Computed values

| Crystal | Symmetry | Case | Functional | Remark | Bulk resistivity at room temperature [uOhm cm] | lab value |
|---|---|---|---|---|---|---|
| SrAu2MgGe | Imm2 | - | PBEsol | - | 21.3 | - |
| rhombohedral AlZr2C | R-3m | - | r2SCAN | - | 24.1 | - |
| tetragonal Lu4N3 | I4/mmm | at the lattice parameters of Y4N3 | PBEsol | - | 42.4 | - |
| trigonal MoTa3Si2C2 | P3m1 | at the lattice parameters of Ta3MoGa2C2 | r2SCAN | - | 52.1 | - |
| trigonal Ti2HfC2N | P3m1 | - | PBEsol | - | 12.3 | - |
| orthorhombic CuTa | Pmmn | - | PBEsol | - | 22.2 | - |
| orthorhombic AlNb | Cmmm | - | PBEsol | - | 10.5 | - |
| monoclinic TaZr3Si4 | Pm | - | r2SCAN | - | 31.8 | - |
| tetragonal Ta2TiN | P4/nmm | at the lattice parameters of TiV2N | r2SCAN | - | 15.1 | - |
| monoclinic Ti2Ru2CN | Pm | - | PBEsol | doubtful: it relaxed to a cell whose proportions differ from the given one's by over 8% | 114.9 | - |
| MoRu3 | Pmm2 | - | PBEsol | - | 15.2 | - |
| monoclinic In3ZnBa2 | Cm | at the lattice parameters of Ba2MgIn3 | r2SCAN | - | 80.5 | - |
| NaCl-type HfC | - | uniaxially strained by +0.5% along [110] | PBEsol | - | 13.8 | unstrained HfC (Fm-3m): resistivity = 37 μΩ cm (298 K) |
| SrTiPd2Al | I-4m2 | on the lattice of SrScPd2Al | PBEsol | - | 109.6 | - |
| Ru3Mo3Al2 | R32 | - | r2SCAN | - | 47.8 | - |
| NiAlCu2 | I-4m2 | - | r2SCAN | - | 5.7 | - |
| TiAl2 | Cmcm | - | r2SCAN | - | 34.0 | - |
| Ti2ZnGe | I4/mmm | - | r2SCAN | - | 22.1 | - |
| orthorhombic GaRuAl | Pmmm | - | r2SCAN | - | 8.5 | - |
| trigonal Zn2ScBaGe2 | P-3m1 | - | PBEsol | - | 38.7 | - |
| rhombohedral Al9Y2La | R-3m | - | PBEsol | - | 33.7 | - |
| Pt5InP | P4/mmm | on the lattice of Pt5AlP | r2SCAN | - | 12.9 | - |
| ZrPtZn | Cmcm | - | PBEsol | - | 36.1 | - |
| Ti2Ge | P-62m | - | PBEsol | - | 33.6 | - |
| Y4Ru3Pd | P4/mmm | - | PBEsol | - | 7.3 | - |
| hexagonal Mo3VN4 | P-6m2 | +2.4% [0001]/[1-100] shear strain | r2SCAN | - | 30.0 | - |
| tetragonal Mo3TaW2 | P4mm | at the lattice parameters of Ti2TaMo3 | PBEsol | - | 5.0 | - |
| Pt3Au | Cmmm | - | PBEsol | - | 7.9 | - |
| hexagonal GaPdSr | P-6m2 | - | PBEsol | - | 26.7 | - |
| orthorhombic AlRuZr | Cmcm | - | r2SCAN | - | 26.6 | - |
| hexagonal AlZr4SiN2 | P-6m2 | - | PBEsol | - | 31.2 | - |
| cubic AgCuYCa | F-43m | - | r2SCAN | - | 17.5 | - |